DFT results

## Fe2PtPd (Pmmm, No. 47)
DFT-PBEsol results
density: 12.90 g/cm³
mean distance to the nearest neighbour: 2.648 Å
lattice constant a: 2.678 Å
lattice constant b: 3.710 Å
lattice constant c: 5.353 Å
mean distance from the Fe site to its 12 nearest neighbours: 2.660 Å

## Ti3Nb3Ge4 (Amm2)
DFT-r2SCAN results
longest distance from Nb to its first shell of neighbours: 2.742 Å